Relaxed structures from a DFT study of Al(acac)(CH3)2 adsorbed on Al/Cu-terminated θ-CuAl2(101)

They can include metastable forms and reference structures, such as a clean host or a free molecule. Learned potentials proposed many of the starting structures, and made any amorphous part.

A slab (Al65C7Cu32H13O2), relaxed in rev-vdW-DF2 with the first 40 atoms held:
119
Lattice="14.366 0 0 -5.9777 13.0633 0 0 0 25" pbc="T T F"
Al 4.841 0.175 6
Al 9.481 1.808 6
Al -0.245 3.441 6
Al 4.395 5.074 6
Al 9.035 6.707 6
Al -0.691 8.339 6
Al 3.949 9.972 6
Al 8.589 11.605 6
Cu 0.677 1.055 6.348
Cu 5.317 2.688 6.348
Cu 9.958 4.321 6.348
Cu 0.232 5.954 6.348
Cu 4.872 7.587 6.348
Cu 9.512 9.22 6.348
Cu -0.214 10.852 6.348
Cu 4.426 12.485 6.348
Al 12.49 0.901 6.696
Al 2.764 2.534 6.696
Al 7.404 4.167 6.696
Al -2.322 5.8 6.696
Al 2.318 7.433 6.696
Al 6.958 9.066 6.696
Al -2.768 10.699 6.696
Al 1.872 12.332 6.696
Al 7.045 1.556 7.896
Al 11.685 3.189 7.896
Al 1.959 4.822 7.896
Al 6.599 6.455 7.896
Al -3.127 8.088 7.896
Al 1.513 9.721 7.896
Al 6.153 11.353 7.896
Al -3.573 12.986 7.896
Cu 4.492 1.402 8.244
Cu 9.132 3.035 8.244
Cu -0.594 4.668 8.244
Cu 4.046 6.301 8.244
Cu 8.686 7.934 8.244
Cu -1.04 9.567 8.244
Cu 3.6 11.2 8.244
Cu 8.24 12.833 8.244
Al 10.03 0.65 8.587
Al 0.307 2.271 8.589
Al 4.945 3.915 8.585
Al 9.596 5.541 8.588
Al -0.161 7.187 8.596
Al 4.507 8.81 8.587
Al 9.156 10.431 8.625
Al -0.571 12.087 8.578
Al 2.281 7.399 9.733
Al -2.753 10.67 9.734
Al 12.471 0.844 9.764
Al 2.738 2.506 9.751
Al 7.379 4.114 9.762
Al -2.35 5.776 9.819
Al 6.933 9.01 9.767
Al 1.851 12.279 9.759
Cu 3.635 0.122 10.137
Cu 8.262 1.726 10.148
Cu -1.45 3.367 10.13
Cu 3.163 5.003 10.126
Cu 7.82 6.628 10.144
Cu 2.744 9.899 10.143
Cu 7.385 11.521 10.148
Cu -1.857 8.259 10.255
Al 5.711 1.542 10.515
Al 10.362 3.112 10.47
Al 5.269 6.427 10.506
Al 9.919 8.051 10.524
Al 4.834 11.318 10.508
Al -4.909 12.995 10.487
Al 0.536 4.959 10.628
Al 0.189 9.636 10.584
Al 0.234 2.259 11.635
Al 9.496 5.434 11.58
Al -0.658 12.009 11.616
Al 9.948 0.566 11.664
Al 4.85 3.862 11.666
Al 4.453 8.751 11.653
Al 9.079 10.405 11.678
Cu 7.421 0.353 12.033
Cu 12.07 1.943 12.026
Cu 2.318 3.656 12.019
Cu 6.97 5.243 12.032
Cu 1.963 8.54 12.045
Cu 6.552 10.139 12.04
Cu -3.218 11.828 11.97
Cu -2.803 6.871 12.1
Al -0.19 7.202 12.135
Al 2.755 1.265 12.334
Al 11.953 4.405 12.304
Al 2.486 6.175 12.281
Al -2.74 9.465 12.342
Al 7.393 2.857 12.359
Al 6.971 7.746 12.357
Al 1.887 11.033 12.351
Al 6.509 12.63 12.356
C -2.338 7.541 14
O -2.359 9.043 14.049
H -0.827 5.98 14.268
C -0.927 7.075 14.263
H -0.435 11.93 14.37
H 9.989 7.373 14.737
H 10.977 5.906 14.937
H -2.063 12.425 14.886
C 10.998 7.005 14.98
H 1.339 6.019 15.142
C -0.025 7.711 15.154
C -1.194 11.804 15.16
H 2.107 7.633 15.292
C 1.236 7.021 15.577
O -0.184 8.898 15.632
Al -1.692 9.947 15.56
H -3.128 7.3 16.016
H -0.764 12.248 16.076
H 1.238 6.944 16.675
H -3.881 9.685 16.923
C -2.804 9.66 17.158
H -2.61 8.71 17.681
H -2.622 10.467 17.887

A slab (Al65C7Cu32H13O2), relaxed in rev-vdW-DF2 with the first 40 atoms held:
119
Lattice="14.366 0 0 -5.9777 13.0633 0 0 0 25" pbc="T T F"
Al 4.841 0.175 6
Al 9.481 1.808 6
Al -0.245 3.441 6
Al 4.395 5.074 6
Al 9.035 6.707 6
Al -0.691 8.339 6
Al 3.949 9.972 6
Al 8.589 11.605 6
Cu 0.677 1.055 6.348
Cu 5.317 2.688 6.348
Cu 9.958 4.321 6.348
Cu 0.232 5.954 6.348
Cu 4.872 7.587 6.348
Cu 9.512 9.22 6.348
Cu -0.214 10.852 6.348
Cu 4.426 12.485 6.348
Al 12.49 0.901 6.696
Al 2.764 2.534 6.696
Al 7.404 4.167 6.696
Al -2.322 5.8 6.696
Al 2.318 7.433 6.696
Al 6.958 9.066 6.696
Al -2.768 10.699 6.696
Al 1.872 12.332 6.696
Al 7.045 1.556 7.896
Al 11.685 3.189 7.896
Al 1.959 4.822 7.896
Al 6.599 6.455 7.896
Al -3.127 8.088 7.896
Al 1.513 9.721 7.896
Al 6.153 11.353 7.896
Al -3.573 12.986 7.896
Cu 4.492 1.402 8.244
Cu 9.132 3.035 8.244
Cu -0.594 4.668 8.244
Cu 4.046 6.301 8.244
Cu 8.686 7.934 8.244
Cu -1.04 9.567 8.244
Cu 3.6 11.2 8.244
Cu 8.24 12.833 8.244
Al 10.016 0.635 8.592
Al 0.31 2.275 8.584
Al 4.973 3.93 8.578
Al 9.578 5.548 8.587
Al -0.137 7.166 8.588
Al 4.505 8.814 8.58
Al 9.159 10.452 8.604
Al -0.603 12.083 8.6
Al 12.446 0.837 9.721
Al 2.756 2.53 9.703
Al -2.354 5.739 9.742
Al 6.942 9.027 9.724
Al 1.848 12.287 9.749
Al 7.392 4.117 9.771
Al 2.303 7.393 9.759
Al -2.79 10.645 9.804
Cu -1.464 3.366 10.126
Cu 3.193 5.012 10.131
Cu 7.828 6.636 10.15
Cu -1.919 8.227 10.091
Cu 2.743 9.89 10.129
Cu 8.285 1.728 10.152
Cu 3.647 0.142 10.274
Cu 7.44 11.529 10.254
Al 5.745 1.562 10.52
Al 10.367 3.126 10.507
Al 0.615 4.858 10.491
Al 5.274 6.411 10.516
Al 0.198 9.662 10.501
Al 4.834 11.368 10.513
Al -4.822 12.857 10.505
Al 9.846 8.153 10.599
Al 0.246 2.247 11.52
Al 9.512 5.461 11.623
Al -0.507 12.018 11.556
Al 10.048 0.569 11.706
Al 4.844 3.842 11.707
Al -0.235 7.143 11.691
Al 4.392 8.728 11.652
Cu 12.103 1.949 11.996
Cu 2.313 3.683 11.977
Cu 6.976 5.245 12.039
Cu -2.754 6.83 12.01
Cu 1.887 8.525 12.035
Cu 6.444 10.121 11.961
Al 9.02 10.385 12.021
Cu 7.505 0.361 12.05
Cu -2.989 11.707 12.132
Al 12.029 4.456 12.327
Al 6.956 7.757 12.324
Al -2.594 9.281 12.26
Al 2.003 11.037 12.334
Al 2.683 1.348 12.36
Al 7.421 2.865 12.357
Al 2.334 6.148 12.357
Al 7.193 12.857 12.413
O 8.237 12.57 13.932
C 8.935 11.264 14.004
O 2.268 0.756 14.09
H 0.122 3.273 14.189
C -3.997 11.422 14.291
C -3.152 12.516 14.25
H 4.874 0.142 14.399
H 7.173 10.232 14.719
H -3.527 10.504 14.657
H 13.056 2.547 14.947
H -1.365 11.528 14.947
C -1.807 12.534 14.917
Al 0.624 0.826 15.049
C -0.211 2.603 14.996
H 8.691 9.37 15.031
C 8.225 10.369 15.011
H 0.048 3.101 15.948
H 8.26 10.791 16.028
H -1.921 12.906 15.951
C 0.965 0.13 16.858
H -4.457 12.248 16.942
H 1.527 0.889 17.429
H -5.967 13.053 17.395

A slab (Al65C7Cu32H13O2), relaxed in rev-vdW-DF2 with the first 40 atoms held:
119
Lattice="14.366 0 0 -5.9777 13.0633 0 0 0 25" pbc="T T F"
Al 4.841 0.175 6
Al 9.481 1.808 6
Al -0.245 3.441 6
Al 4.395 5.074 6
Al 9.035 6.707 6
Al -0.691 8.339 6
Al 3.949 9.972 6
Al 8.589 11.605 6
Cu 0.677 1.055 6.348
Cu 5.317 2.688 6.348
Cu 9.958 4.321 6.348
Cu 0.232 5.954 6.348
Cu 4.872 7.587 6.348
Cu 9.512 9.22 6.348
Cu -0.214 10.852 6.348
Cu 4.426 12.485 6.348
Al 12.49 0.901 6.696
Al 2.764 2.534 6.696
Al 7.404 4.167 6.696
Al -2.322 5.8 6.696
Al 2.318 7.433 6.696
Al 6.958 9.066 6.696
Al -2.768 10.699 6.696
Al 1.872 12.332 6.696
Al 7.045 1.556 7.896
Al 11.685 3.189 7.896
Al 1.959 4.822 7.896
Al 6.599 6.455 7.896
Al -3.127 8.088 7.896
Al 1.513 9.721 7.896
Al 6.153 11.353 7.896
Al -3.573 12.986 7.896
Cu 4.492 1.402 8.244
Cu 9.132 3.035 8.244
Cu -0.594 4.668 8.244
Cu 4.046 6.301 8.244
Cu 8.686 7.934 8.244
Cu -1.04 9.567 8.244
Cu 3.6 11.2 8.244
Cu 8.24 12.833 8.244
Al 9.982 0.658 8.614
Al 0.319 2.28 8.57
Al 4.959 3.911 8.605
Al 9.587 5.548 8.585
Al -0.132 7.184 8.589
Al 4.528 8.802 8.589
Al 9.13 10.446 8.572
Al -0.59 12.072 8.586
Al 12.458 0.863 9.717
Al 7.401 4.133 9.734
Al -2.353 5.77 9.727
Al -2.819 10.643 9.739
Al 2.735 2.497 9.758
Al 2.306 7.373 9.757
Al 6.954 9.028 9.763
Al 1.82 12.292 9.81
Cu 3.585 0.107 10.129
Cu -1.441 3.37 10.124
Cu 7.838 6.636 10.146
Cu -1.894 8.259 10.136
Cu 2.773 9.87 10.096
Cu 7.37 11.528 10.127
Cu 3.201 5.004 10.153
Cu 8.307 1.71 10.346
Al 5.67 1.604 10.496
Al 0.651 4.819 10.513
Al 5.292 6.459 10.506
Al 9.924 8.061 10.506
Al 0.246 9.635 10.52
Al 4.846 11.471 10.537
Al -4.926 12.963 10.491
Al 10.359 3.124 10.593
Al -0.772 11.867 11.49
Al 0.266 2.251 11.644
Al 4.929 3.919 11.67
Al 9.539 5.486 11.659
Al -0.188 7.126 11.671
Al 4.478 8.777 11.679
Al 9.06 10.371 11.672
Cu 7.103 0.273 11.992
Al 10.085 0.615 11.991
Cu 12.158 2.001 12.004
Cu 2.378 3.62 12.037
Cu 7.01 5.3 12.038
Cu -2.728 6.906 12.03
Cu 1.968 8.533 12.02
Cu 6.553 10.193 12.039
Cu -3.246 11.781 12.031
Al 2.632 11.119 12.204
Al 2.711 1.204 12.335
Al 12.177 4.552 12.275
Al 7.034 7.806 12.349
Al -2.73 9.41 12.342
Al 6.877 12.741 12.315
Al 7.58 2.982 12.401
Al 2.365 6.136 12.353
O 9.717 0.306 13.831
C 2.815 12.234 13.999
H 5.094 2.132 14.089
O 7.771 2.127 14.11
C 6.925 0.988 14.181
H 10.365 3.97 14.231
C 1.434 12.757 14.174
H 0.687 11.995 14.424
H 4.89 0.442 14.632
C 5.552 1.317 14.671
H 11.66 2.914 14.84
H 4.298 10.899 14.821
C 10.614 3.221 15
Al 9.372 1.709 15.053
C 3.312 11.302 15.098
H 2.623 10.451 15.214
H 5.625 1.664 15.717
H 10.57 3.737 15.975
H 3.398 11.814 16.069
H 8.011 0.409 16.929
C 8.831 1.137 16.855
H 9.684 0.727 17.421
H 8.512 2.042 17.402

A slab (Al65C7Cu32H13O2), relaxed in rev-vdW-DF2 with the first 40 atoms held:
119
Lattice="14.366 0 0 -5.9777 13.0633 0 0 0 25" pbc="T T F"
Al 4.841 0.175 6
Al 9.481 1.808 6
Al -0.245 3.441 6
Al 4.395 5.074 6
Al 9.035 6.707 6
Al -0.691 8.339 6
Al 3.949 9.972 6
Al 8.589 11.605 6
Cu 0.677 1.055 6.348
Cu 5.317 2.688 6.348
Cu 9.958 4.321 6.348
Cu 0.232 5.954 6.348
Cu 4.872 7.587 6.348
Cu 9.512 9.22 6.348
Cu -0.214 10.852 6.348
Cu 4.426 12.485 6.348
Al 12.49 0.901 6.696
Al 2.764 2.534 6.696
Al 7.404 4.167 6.696
Al -2.322 5.8 6.696
Al 2.318 7.433 6.696
Al 6.958 9.066 6.696
Al -2.768 10.699 6.696
Al 1.872 12.332 6.696
Al 7.045 1.556 7.896
Al 11.685 3.189 7.896
Al 1.959 4.822 7.896
Al 6.599 6.455 7.896
Al -3.127 8.088 7.896
Al 1.513 9.721 7.896
Al 6.153 11.353 7.896
Al -3.573 12.986 7.896
Cu 4.492 1.402 8.244
Cu 9.132 3.035 8.244
Cu -0.594 4.668 8.244
Cu 4.046 6.301 8.244
Cu 8.686 7.934 8.244
Cu -1.04 9.567 8.244
Cu 3.6 11.2 8.244
Cu 8.24 12.833 8.244
Al 10.025 0.655 8.587
Al 0.285 2.265 8.595
Al 4.956 3.91 8.589
Al 9.607 5.558 8.575
Al -0.146 7.178 8.587
Al 4.515 8.799 8.585
Al 9.148 10.447 8.583
Al -0.565 12.083 8.608
Al 2.712 2.491 9.716
Al 7.405 4.138 9.728
Al 2.292 7.38 9.747
Al -2.782 10.654 9.736
Al 12.463 0.85 9.758
Al -2.34 5.743 9.77
Al 6.949 9.014 9.768
Al 1.863 12.296 9.816
Cu 3.174 5.009 10.126
Cu 7.838 6.629 10.141
Cu -1.902 8.256 10.149
Cu 2.753 9.872 10.114
Cu 7.393 11.524 10.139
Cu 3.656 0.132 10.22
Cu 8.277 1.762 10.237
Cu -1.447 3.357 10.154
Al 5.774 1.48 10.485
Al 10.374 3.177 10.52
Al 0.627 4.78 10.504
Al 5.279 6.451 10.494
Al 9.911 8.053 10.521
Al 0.206 9.643 10.495
Al 4.846 11.3 10.511
Al -4.882 12.999 10.541
Al 4.86 3.872 11.539
Al 10.046 0.58 11.582
Al 9.082 10.393 11.648
Al -0.621 11.946 11.635
Al 0.309 2.207 11.696
Al 9.502 5.474 11.691
Al -0.216 7.098 11.651
Al 4.435 8.749 11.671
Cu 12.119 1.981 12.046
Cu 2.344 3.612 11.989
Cu 6.984 5.237 11.984
Cu -2.745 6.876 12.042
Cu 1.913 8.475 12.027
Cu 6.558 10.138 12.035
Cu -3.175 11.779 11.987
Cu 7.519 0.326 12.142
Al 2.297 6.097 12.335
Al -2.765 9.385 12.333
Al 1.937 10.945 12.286
Al 6.588 12.654 12.342
Al 12.054 4.488 12.351
Al 6.97 7.74 12.356
Al 3.35 1.448 12.455
Al 7.225 2.862 12.469
H 4.806 5.088 14.022
C 7.159 0.876 14.108
O 4.191 1.353 14.141
O 6.722 2.307 14.151
C 4.747 0.113 14.545
C 0.114 13.013 14.522
H 9.212 1.406 14.605
H -3.102 12.103 14.586
C 4.565 4.541 14.945
H 0.478 12.053 14.901
C 8.403 0.761 14.979
H 2.798 12.789 14.984
Al 5.18 2.682 15.135
H 3.473 4.599 15.093
C -2.205 12.267 15.21
H -1.753 11.289 15.425
H 5.032 5.106 15.773
H 8.177 1.06 16.018
H -2.546 12.72 16.157
C 5.302 2.094 17.006
H 5.67 1.072 17.177
H 4.318 2.175 17.5
H 5.973 2.777 17.555
